Simulation summary

Cl on the C site complexed with H in an interstitial position in 4H-carborundum (4H polytype, charge +1, spin 1/2, on the quasi-cubic site of C, about C1 symmetry, nucleus: H with 1 Si at 1.47 Å, part of the defect, 5.31 Å from the atom with the most spin) was studied in r²SCAN on HSE06 geometries, where its isotropic ¹H HFCC a$_{iso}$ equals 5.87 MHz, its ¹H dipolar hyperfine coupling T (A∥ = a$_{iso}$ + 2T) equals 0.29 MHz and its net spin within the atom's Voronoi cell equals 0.003 electrons.

Within DD-PBE0 on HSE06 geometries, interstitial H in zinc-blende GaAs [F-43m] (charge 0, spin 1/2, about C3v symmetry, nucleus: H with 1 Ga at 1.68 Å and 1 As at 1.71 Å, part of the defect, 1.71 Å from the atom with the most spin) (remark: this charge is never the stable one) is found to have an isotropic ¹H HFCC a$_{iso}$ of 18.9 MHz, a ¹H dipolar hyperfine coupling T (A∥ = a$_{iso}$ + 2T) of 14.9 MHz and a net spin within the atom's Voronoi cell of 0.134 electrons.